Ga2AlAsSb2 (C222), arsenic-site tin (Sn(As)), x_Sn = 25% / GGA-PBEsol / calculated energy gap between occupied and unoccupied states 0.000 eV
V3Pd6CuAg2 (Cmmm) / GGA-PBEsol / electronic density of states near the Fermi level (within about 0.4 eV) 0.858 states/eV per atom / enthalpy of mixing ΔH_mix from the P4/mmm end members VPd2Ag and VPd2Cu 11.26 meV/atom
Ti3TeSe2 (C2/m) / rev-vdW-DF2 (remark: doubtful: it relaxed to a cell whose proportions differ from the given one's by over 8%) / formation energy -0.98 eV atom⁻¹
Zn2Sn2P2BiSb (P1) / WC (remark: doubtful: the gap is so narrow that the bands may be crossed or inverted) / calculated band gap 0.12 eV
Nb8Ge (Fmmm), (110) surface, 8.3 Å film / HISS / electronic density of states near the Fermi level (within about 0.2 eV) 0.621 states/eV per atom
RhPt6Au (P4/mmm) / rMS-RPBEl / electronic density of states near the Fermi level (within about 0.4 eV) 1.443 states/eV per atom
BiSb3S2Se4 (Pm) / r2SCAN+D3(BJ) / bulk modulus B0 24 GPa
W3Ag (Immm) / GGA-PBEsol / electronic density of states near the Fermi level (within about 0.2 eV) 0.654 states/eV per atom / mean Fermi velocity ⟨vF⟩ 4.140 10⁵ m/s / shear modulus (VRH average) 90.41 GPa / Young's modulus E in the Hill approximation 243.5 GPa / Voigt-Reuss-Hill Poisson ratio ν_VRH 0.346 / polycrystalline longitudinal sound velocity 4.734 km/s
In2ZrI6 (R-3), 2D sheet, 3 monolayers / HSE / ionization energy 5.93 eV
Pd2P (Fm-3m), (111) surface, 19.6 Å thick layer / AM05 / electronic density of states near the Fermi level (within about 0.2 eV) 0.645 states/eV per atom
Sc2AsS (R-3m), (11-20) surface, 13.1 Å thick layer / SevenNet-0 (machine-learned potential) / E_surf 0.88 J/m2
Rh5Co (P-3m1) / r²SCAN / volume per atom 13.4 Å³/atom
Ir3Zn7 (C2/m), (110) surface, 14.7 Å thick layer / TASK / electronic density of states near the Fermi level (within about 0.2 eV) 0.274 states/eV per atom
Rh3NiAl4 (P4/mmm) / r²SCAN / calculated band gap 0.00 eV
Ba2Sn3O8 (C2/m) / PBEsol+D3 / volume per atom 16.2 Å³/atom
TaV2N (C2/m), (001) surface, 8.4 Å thick layer / GGA-PBEsol / magnetic moment per atom 0.26 Bohr magnetons per atom